Calculated properties

Q: What does ωB97M-V//ωB97X-D3(BJ) give for the electron-induced loss of a singly charged fluorine cation from gas-phase InF(OH) leaving neutral In(OH) and 2 free electrons (remark: not checked against measurements)?
A: The thermodynamic threshold (T = 0 K) is 20.27 eV.

Task: estimate the rev-vdW-DF2 result for the Pd(111) slab with a single Ga-for-Pd substitution at 2.3 Å depth (remark: this method missed its lab check on pure metals).
Answer: substitution energy of Ga for Pd (Ga referenced to gas-phase GaH3 minus 3/2 H2, Pd to solid Pd) -3.67 eV and segregation energy relative to the equivalent site 4.5 Å below the surface (negative if this site is favored) -0.10 eV

Q: What does vdW-DF2 give for N2O on clean Rh(111) (coverage 1.01 per nm², reacted: split into N2 (on Rh) and O (on Rh), 1 N-O bond opened) (remark: the same calculation in r2SCAN+rVV10 missed its lab check; other products may be lower)?
A: The adsorption energy with surface reaction, referenced to the gas-phase molecule (exothermic negative) is -3.12 eV.

Q: What does ωB97M(2)//PBE0-D3(BJ) give for the gas-phase reaction SiMe2Cl2 + NH3 → SiMeCl2(NH2) + CH4 (remark: not checked against measurements; the barrier from the reactants' complex may be much higher)?
A: The enthalpy of activation at 298 K (one step, relative to separated reactants) is 206.8 kJ/mol.

Task: estimate the ωB97M-V//ωB97X-D3(BJ) result for RuO(OH)2⁻(g) → RuO(OH)(g) + OH⁻(g) (remark: not checked against measurements; a ground state's spin is unsure).
Answer: energy of dissociation at 0 K 3.72 eV

Q: What does LDA + Landauer transport give for the Σ3 (111) twin boundary in B20 CoSi (remark: the same calculation in r2SCAN missed its lab check on pure metals' clean boundaries; sensitive to the cell, as the crystal has few channels; may not be converged; its magnetic state is unsure)?
A: The Sharvin-corrected specific resistance is 22.3 fΩ m², the mean electron reflection probability is 64.2 % and the area-normalised Landauer conductance, G/A is 0.02881 ×10¹⁵ S/m².

Task: estimate the ωB97M-V//PBE0-D3(BJ) result for the gas-phase reaction V(OMe)4 → VH(OMe)3 + HCHO (remark: not checked against measurements).
Answer: ΔrH(298 K) 215.2 kJ/mol, ΔG_rxn at 298 K and 1 bar 163 kJ/mol, ΔG_rxn at 500 K and 1 bar 126 kJ/mol and ΔG_rxn at 700 K and 1 bar 90 kJ/mol

Task: estimate the ωB97M-V//ωB97X-D3(BJ) result for the gas-phase dissociation MoO2Cl2(SMe2)⁺ (rearranged) → MoOCl2(SMe2) + O⁺ (remark: not checked against measurements; a ground state's spin is unsure).
Answer: energy of dissociation at 0 K 10.69 eV

Task: estimate the LAK on r²SCAN geometries result for InP (F-43m) with S on 3.7% of the P sites (7.3×10²⁰ cm⁻³) (periodic array of neutral dopants, at the undoped r2SCAN+rVV10 lattice, no spin-orbit coupling) (remark: the same calculation in HSE06 missed its lab check).
Answer: calculated band gap change of the undoped host at the same electron concentration in a jellium background -0.006 eV

Task: estimate the HSE06 result for V_N near the interface of SiO2 and Si3N4, with SiO2 on top (3-coordinated site (all Si) in amorphous Si3N4, 1.1 Å away from interface 2) (remark: one site in one model; the defect moves or rebonds away from this site).
Answer: spin-only total magnetic moment of the supercell, charge state -1 0.00 μ_B and shortest Si-Si distance across the vacancy in charge state -1 2.75 Å

Task: estimate the r²SCAN+rVV10//rev-vdW-DF2 result for the reaction CNH2* → CNH* + H* on Al-terminated Al3Ta(110) (remark: not checked against measurements).
Answer: ΔE of reaction with adsorbates at infinite separation 0.46 eV

Task: estimate the LAK + Boltzmann transport with a constant mean free path result for hexagonal LaGaBi2 (P6/mmm) (at the r2SCAN equilibrium geometry) (remark: not checked against measurements; without dispersion, so weakly bound layers or chains may lie too far apart).
Answer: transverse orbital magnetoresistance ratio averaged over three axes for field times mean free path of 100 T nm 9.7 %, transverse orbital magnetoresistance ratio averaged over three axes for field times mean free path of 1000 T nm 180 %, longitudinal orbital magnetoresistance Δρ/ρ at Bℓ = 100 T nm, averaged over three axes 5.5 % and longitudinal orbital magnetoresistance Δρ/ρ at Bℓ = 1000 T nm, averaged over three axes 62 %

Q: What does r²SCAN with semicore states give for a Ga atom (bonded to 5 O at 1.85 to 2.30 Å) in amorphous oxide with a metal composition of In:Ga:Zn = 4:1:1 (defect-free, melt-quenched sample 1) (remark: such values missed their lab check; a learned potential made the glass; the sign means little, as η is near 1)?
A: The ⁷¹Ga quadrupole coupling C_Q (eQV_zz/h) is -19.1 MHz.

Q: What does r²SCAN+rVV10 give for the etch step *AlF + *N + HF(g) + HF(g) → *AlF-F + *N-H + HF(g) (HF splitting its H-F bond over AlF and N, with a second HF as the proton's relay) on AlN(10-10) surface passivated with one fluorine atom on every top-layer aluminum and one hydrogen atom on every top-layer nitrogen (simulation box with 0.93 nm² in-plane area)?
A: The dipole moment change Δμ_z per cell (z pointing out of the surface, after minus before the step, any volatile product removed) is 0.02 e Å.

Task: estimate the r²SCAN + a Boltzmann size-effect model result for L12 CuAu3 (single-crystalline, (111) top surface, I ∥ [10-1], specularity parameter p = 0 at all surfaces) (remark: not checked against measurements; its bulk resistivity comes from a calculation that missed its lab check).
Answer: film resistivity ρ at t = 5 nm, T = 295 K 13.9 μΩ·cm, film resistivity ρ at t = 10 nm, T = 295 K 9.67 μΩ·cm and film resistivity ρ at t = 20 nm, T = 295 K 7.40 μΩ·cm

Task: estimate the r2SCAN result for a suspended (010)-oriented film, 1.84 nm in thickness, of orthorhombic NiSi (Pnma) (11 atomic planes, ordered array of 3.5 F adatoms per nm² on the upper surface).
Answer: adsorption height of F relative to the highest film atom 1.47 Å and shortest F–Si adsorbate–substrate distance 1.62 Å

Q: What does PBE0-D3(BJ) give for gaseous SnH2(NMe3)?
A: The Sn-H bond length (central atom to ligand) is 1.782 Å, the Sn-N bond length (central atom to ligand) is 2.379 Å, the partial charge on the central Sn from IAO population analysis is 0.14 e and the q_Bader(Sn), central atom is 0.79 e.

Task: estimate the rev-vdW-DF2 result for *CH2OH → *HCHO + *H on t-WSi2(112) (tetragonal phase, Si-terminated) (remark: this method missed its lab check).
Answer: transition-state energy relative to the adsorbed reactant 0.77 eV

Task: estimate the r2SCAN result for Mo replacing Si at the coincidence heterointerface of the tetragonal polymorph of MoSi2, (110) face, and the N-terminated (111) face of TiN (substituting for Si 0.2 Å from the interface plane, towards the TiN, one antisite atom per 0.71 nm², matched at 4:9 surface cells, rotated by 0.1°, TiN strained by 0.9% and 0.6%) (remark: not checked against measurements; an idealized interface, with no sites tried inside the TiN; the antisite atom relaxes over 1 Å off that site).
Answer: segregation energy E_seg (zero: solute substituting in bulk MoSi2, negative: bound) -3.19 eV

Q: What does HSE06 on r²SCAN+rVV10 geometries give for polar o-HfO2 with 25% of the cations replaced by Ce (zero pressure, one Hf24Ce8O64 SQS) (remark: not checked against measurements)?
A: The calculated E_gap (counting any defect levels) is 3.8 eV.

Task: estimate the ωB97X-D3(BJ) result for gaseous Ru(allyl)Cl(CO)2⁻ (doublet, anion of: (allyl)dicarbonylchlororuthenium).
Answer: Hirshfeld spin population on the allyl ligand 0.11, spin population (Hirshfeld) of the chlorine atom 0.05, min. Hirshfeld spin pop., single carbonyl ligand 0.03 and highest Hirshfeld spin density on any one CO ligand 0.10

Task: estimate the PBEsol result for wurtzite-type GaN with lutetium substituted on 16.7% of the cation sites ((0001) layer biaxially strained by -1%, one quasi-random Ga40Lu8N48 structure, one polar domain) (remark: not checked against measurements).
Answer: piezoelectric constant e33 0.98 C m⁻², piezoelectric constant e31 -0.54 C m⁻², piezoelectric constant e15 -0.34 C m⁻² and effective e31 of a clamped film -0.92 C m⁻²

Q: What does r2SCAN give for F on O's site in alpha-quartz SiO2 (P3221) (charge +1) (remark: such values missed their lab check)?
A: The initial-state O 1s core-level binding energy shift relative to the pristine crystal, averaged over 3 atoms at 2.6 Å from the defect center (lower value of 2 inequivalent site types at that distance) is 1.47 eV, the mean O 1s BE shift vs. defect-free bulk in the initial-state approximation (3 atoms 2.6 Å from the defect centre, higher-valued of 2 groups at this distance) is 1.53 eV, the initial-state ΔBE(O 1s) vs. defect-free crystal (single atom at r = 3.4 Å from defect center) is 0.75 eV, the initial-state O 1s core-level binding energy shift relative to the pristine crystal, averaged over 2 atoms at 3.5 Å from the defect center (lower value of 2 inequivalent site types at that distance) is 0.68 eV, the mean O 1s BE shift vs. defect-free bulk in the initial-state approximation (2 atoms 3.5 Å from the defect centre, higher-valued of 2 groups at this distance) is 0.79 eV and the initial-state ΔBE(O 1s) vs. defect-free crystal (single atom at r = 3.6 Å from defect center) is 0.67 eV.

Task: estimate the rev-vdW-DF2 result for Mo((CH3)3CN)2(N(CH3)2)2 adsorbed on Mo(110) precovered with 9.1 NH per nm² (slab area 1.75 × 10⁻¹⁴ cm² per cell) (remark: this method missed its lab check on clean surfaces; it may split as it lands; it binds differently on the clean surface).
Answer: weakening of adsorption relative to the clean surface (positive if weaker) 3.64 eV

Q: What does PBEsol on r²SCAN geometries give for K on Ta's site in amorphous Ta2N (mean over sites) (remark: not checked against measurements; a learned potential made the glass)?
A: The formation energy of the substitutional atom, bulk K and Ta references is 4.08 eV.

Q: What does PBE0-D3(BJ)//ωB97X-D3(BJ) give for the gas-phase DEA reaction SiF(NH2) + e⁻ → Si(NH2)⁻ + F (remark: not checked against measurements; a ground state's spin is unsure)?
A: The thermodynamic threshold (T = 0 K) is 6.01 eV.

Q: What does HSE06 on r²SCAN geometries give for an O atom (bonded to 3 In and 1 Zn at 1.97 to 2.32 Å) in InGaZnO4 quenched into the amorphous state at 270 K ps⁻¹ (defect-free, melt-quenched sample 4) (remark: such values missed their lab check; a learned potential made the glass)?
A: The ¹⁷O quadrupolar coupling constant C_Q is 2.33 MHz.

Task: estimate the r²SCAN+rVV10 + transition-state theory with a kT/h prefactor result for an O vacancy near the interface of HfO2/SiO2 on Si(110) (1.9 Å into the amorphous SiO2 from interface 1, the upper (110) face of Si against SiO2, total charge 0, reaction: Si-Si + H2 → Si-H + H-Si) (remark: one path at one site in one model; not checked against measurements).
Answer: log10 k_f (k_f in s⁻¹, ZPE-corrected) at 125 °C -7.9, log10 k_f (k_f in s⁻¹, ZPE-corrected) at 400 °C 0.9, log10 of the reverse-reaction rate per second with zero-point vibrational energy correction, 125 °C -13.1 and log10 of the reverse-reaction rate per second with zero-point vibrational energy correction, 400 °C -2.2

Task: estimate the transition-state theory on r²SCAN+rVV10 result for the reaction H* + H* → H2(g) (recombinative desorption) at the two atoms of one dimer (Si-H and Si-H) on otherwise pristine Si(001)-2×1 surface except for one Sb atom located just underneath the site (slab model with a 2.36 nm² lateral cell) (remark: this method missed its lab check on barriers; a lower path may exist).
Answer: log10 of the rate coefficient for crossing the barrier, in s⁻¹, at 400 °C -5.5, log10 of the rate coefficient for crossing the barrier, in s⁻¹, at 600 °C -1.2, log10 of the rate coefficient for crossing the barrier, in s⁻¹, at 800 °C 1.6 and log10 of the rate coefficient for crossing the barrier, in s⁻¹, at 1000 °C 3.5

Q: What does r²SCAN+rVV10 give for the reaction Hf(MeCp)2Me(OMe) → Hf(MeCp)2(OMe)* + Me* (Hf(MeCp)2Me(OMe) = methoxo(methyl)bis(methylcyclopentadienyl)hafnium) at a full inhibitor layer of trimethoxy(propyl)silane (bound by Si(nPr)(OMe)3 → SiC5H13O2* + CH2O* + ½ H2; 2.0 per nm²) on clean (110) facet of W (1.48 nm² of surface per supercell) (remark: an unconfirmed saddle; the inhibitors move aside, over an unknown barrier)?
A: The d_TS(Hf–C), reacting atoms is 3.13 Å and the d_TS(C–W), reacting atoms is 3.89 Å.

Q: What does ωB97M-V//ωB97X-D3(BJ) give for the gas-phase dissociation MoMeF4 → MoMeF3 + F (remark: not checked against measurements)?
A: The bond cleavage energy at 0 K is 4.06 eV.

Task: estimate the LAK on r²SCAN geometries result for an O atom (bonded to 2 In, 1 Ga and 1 Zn; 3.22 Å from the defect) at interstitial H (charge -1; as H on metal; nearest metals Zn at 1.7 Å, In at 2.0 Å, In at 3.0 Å, Zn at 3.1 Å and In at 3.5 Å) in amorphous oxide with a metal composition of In:Ga:Zn = 5:1:3 (remark: such values missed their lab check; a learned potential made the glass; usually not the lowest form at this charge).
Answer: ¹⁷O quadrupolar coupling constant C_Q 1.84 MHz